Within r²SCAN, AgAuSn4 [P2/m] is found to have an electron occupation of the 4d subshell per silver atom of 9.7, a band center ε_4d − EF of occupied Ag states of -5.49 eV, an electron occupation of the 5d subshell per gold atom of 9.6, a band center ε_5d − EF of occupied Au states of -5.32 eV, an electron occupation of the 5s subshell per tin atom of 1.7 and a band center ε_5s − EF of occupied Sn states of -6.98 eV.
Zr6Co2Rh [Immm] was studied in r²SCAN, where its electron occupation of the 4d subshell per zirconium atom equals 3.1, its band center ε_4d − EF of occupied Zr states equals -1.98 eV, its electron occupation of the 3d subshell per cobalt atom equals 7.9, its band center ε_3d − EF of occupied Co states equals -2.13 eV, its electron occupation of the 4d subshell per rhodium atom equals 8.3 and its band center ε_4d − EF of occupied Rh states equals -2.94 eV.
Within r²SCAN, the 99Ru Mössbauer spectrum of Ru3IrO8 [Immm] is found to have an average isomer shift relative to Ru metal of -0.26 mm/s.
Cs2(HTe)(SeH) [Pm] was studied in r2SCAN+rVV10, where its electron occupation of the 5p subshell per cesium atom equals 6.0, its occupied Cs 5p band centre relative to the VBM equals -7.95 eV, its electron occupation of the 1s subshell per hydrogen atom equals 0.8, its occupied H 1s band centre relative to the VBM equals -4.85 eV, its electron occupation of the 5s subshell per tellurium atom equals 1.8 and its occupied Te 5s band centre relative to the VBM equals -9.95 eV.
Ru2Rh5Pt5 [C2/m] was studied in r²SCAN, where its ωp equals 4.76 eV, its rms band velocity at the Fermi level equals 3.26 ×10⁵ m/s, its ρ·λ equals 7.91 ×10⁻¹⁶ Ω m², its ωp,min equals 4.54 eV, its maximum plasma frequency equals 4.97 eV and its ρ × λ (best axis) equals 7.19 ×10⁻¹⁶ Ω m².
BiGaO3 [P4mm] was studied in r2SCAN shifted to the HSE06 gap, where its energy at which direct absorption first reaches 1 per micrometre equals 3.83 eV, its theoretical absorption threshold measured from the band-gap energy equals 0.88 eV, its energy at which direct absorption first reaches 10 per micrometre equals 4.50 eV, its optical absorption coefficient for vertical transitions at a wavelength of 589 nm equals 0.00 per μm and its theoretical maximum power conversion efficiency of a 0.5 μm thick solar cell from direct absorption equals 0.1 %.
Ca4AgN [Cmcm] was studied in r2SCAN+rVV10, where its mean Ca Bader volume equals 18.1 Å3, its mean Ag Bader volume equals 64.7 Å3 and its mean N Bader volume equals 20.7 Å3.
Within r²SCAN, SrAu5Zn2 [Immm] is found to have a mean Sr Bader volume of 19.0 Å3, a mean Au Bader volume of 22.9 Å3 and a mean Zn Bader volume of 13.3 Å3.
BaIn(AsO4)2 [C2/m] was studied in r²SCAN, where its mean atoms-in-molecules (AIM) charge on Ba equals 1.71 e, its mean atoms-in-molecules (AIM) charge on In equals 2.09 e, its mean atoms-in-molecules (AIM) charge on As equals 2.82 e and its mean atoms-in-molecules (AIM) charge on O equals -1.18 e.
Ti4In2C [I41/amd] was studied in r²SCAN, where its saturation magnetic polarisation Js equals 0.15 T and its degree of spin polarisation at the Fermi energy equals -34 %.
Within r2SCAN+U, Na9U3Si4O20F2 [P2/m] is found to have a theoretical min. direct gap of 0.67 eV and a theoretical Eg^SOC of 0.41 eV.
Within r2SCAN+rVV10, RbAgTcCl6 [P-31c] is found to have a density of states effective mass for electrons of 9.6 m₀, a conduction band effective density of states Nc at 300 K of 7.4e+20 per cm³, an energy distance to the next-lowest conduction band with the same spin orientation of 0.00 eV, a mdh* of 23 m₀, a valence band effective density of states Nv at 300 K of 2.7e+21 per cm³ and a valence-band separation Ev1 − Ev2 within the VBM spin channel of 0.00 eV.
Within r²SCAN, CaRhZn11 [C2/m] is found to have an EFG Vzz (Ca) of -1.77 ×10²¹ V/m², a (Vxx − Vyy)/Vzz at the Ca site of 0.19, a magnitude of e²qQ/h at the Ca site of 1.75 MHz and a highest nuclear quadrupole resonance frequency of calcium of 0.373 MHz.
Within r²SCAN, Y4AsSe3 [Cmmm] is found to have a luminous transmittance of a 10 nm thick film of 84 %, a hyperbolic window width of 0.00 eV and a mean imaginary dielectric constant ε₂ due to interband transitions at wavelengths of 800 to 2500 nm of 13.
Within r²SCAN, Ce2Cu5Zn2 [R-3m] is found to have a volume of 16.5 Å3/atom.
Within r²SCAN, YAg7Zn5 [Imm2] is found to have an Y 4d contribution to N(EF) in states per eV per Y atom of 1.22, an Ag 4d contribution to N(EF) in states per eV per Ag atom of 0.047 and a Zn 3d contribution to N(EF) in states per eV per Zn atom of 0.008.
C7H6ClN5Zn [P2_1/c] was studied in r2SCAN+rVV10, where its electron effective mass equals 16.00 m₀.
Within r2SCAN+rVV10, Cs2B2S7 [C2/c] is found to have an electron occupation of the 5p subshell per cesium atom of 6.0, an occupied Cs 5p band centre relative to the VBM of -7.60 eV, an electron occupation of the 2p subshell per boron atom of 2.3, an electron occupation of the 3p subshell per sulfur atom of 4.4 and an occupied S 3p band centre relative to the VBM of -2.78 eV.
RbCuMgCl6 [C2] was studied in r2SCAN+rVV10, where its E above hull equals 87 meV atom⁻¹, its cohesive energy equals 3.11 eV per atom and its volumetric mass density equals 2.61 g/cm^3.
Sc4Ni2PtAu [R-3m] was studied in r²SCAN, where its EFG Vzz (Ni) equals -0.17 ×10²¹ V/m², its (Vxx − Vyy)/Vzz at the Ni site equals 0.00, its magnitude of e²qQ/h at the Ni site equals 0.669 MHz and its highest nuclear quadrupole resonance frequency of nickel equals 0.335 MHz.
Ta6Nb5Sb [Immm] was studied in r²SCAN, where its L* equals 77, its a* value equals 2, its CIELAB b* (+ yellow, − blue) equals 2 and its C*ab equals 3.
Within r²SCAN, ScMo [P4/nmm] (remark: metallic, and in good metals electrons carry most of the heat) is found to have a κel at 300 K from the Wiedemann–Franz relation of 39 W/m·K, a K/G of 1.81, a P-wave velocity VP of 5.37 km/s, a shear sound velocity of 3.03 km/s, a Debye sound velocity vD of 3.37 km/s, a Debye temperature of 372 K and a glass limit of κ_lat of 0.88 W/m·K.
Within r²SCAN, V12MnSn3 [Pmmm] is found to have a mean atoms-in-molecules (AIM) charge on V of 0.39 e, a mean atoms-in-molecules (AIM) charge on Mn of -0.95 e and a mean atoms-in-molecules (AIM) charge on Sn of -1.23 e.
KSnVTe4 [Pm] was studied in r2SCAN+rVV10, where its valence-band separation Ev1 − Ev2 within the VBM spin channel equals 0.14 eV.
Within r²SCAN, YScIn2 [Pmmm] is found to have a largest spin magnetic moment in an atom-centered sphere of 0.32 μB.
Within r2SCAN+rVV10 shifted to the HSE06 gap, Cu2HfSe3 [P21/m] is found to have a refractive index for 589 nm light polarised parallel to the b-axis of 2.86, a refractive index at 589 nm in a direction 37° from the a axis of 3.08 and a refractive index at 49° from [001] at a wavelength of 589 nm of 3.66.
La4Pd3Al [Pmm2] was studied in r²SCAN, where its ρ × λ (worst axis) equals 38.0 ×10⁻¹⁶ Ω m².
Within r²SCAN, BaBi4Cu3O12 [Im-3] is found to have a Cu-projected spin moment magnitude from a calculation with spin-orbit coupling of 0.47 μB.
Fe6IrSi [P4/mmm] was studied in r²SCAN, where its enthalpy of formation equals -0.14 eV per atom.
Within r²SCAN, La8Ir3PdAu4 [R-3m] is found to have an absorptive part of the interband relative permittivity at 3 eV of 13 and an absorptive part of the interband relative permittivity at 5 eV of 7.2.
LiPbP3O9 [P-1] was studied in r²SCAN, where its K/G equals 1.78, its P-wave velocity VP equals 4.47 km/s, its shear sound velocity equals 2.53 km/s, its Debye sound velocity vD equals 2.81 km/s, its Debye temperature equals 359 K and its glass limit of κ_lat equals 0.97 W/m·K.
Within r2SCAN+rVV10, NaYbSe2 [P6_3/mmc] is found to have a nearest-neighbour bond length d(Yb–Se) of 2.83 Å and a nearest-neighbour bond length d(Na–Se) of 3.02 Å.